First-principles data

r2SCAN+rVV10 predicts that a C atom (bonded to 2 F and 2 C; one of 4 alike) of intact adsorbed octafluorocyclobutane on surface-hydroxylated m-ZrO₂(1̄11) (4.5 OH_br/nm²) (surface concentration Γ = 0.75 nm⁻²) has a minimum C–F bond length of 1.33 Å, a maximum C–F bond length of 1.34 Å, a carbon–carbon bond length of 1.57 Å and a height above the topmost non-hydrogen atom of the adsorbate-free surface of 3.3 Å.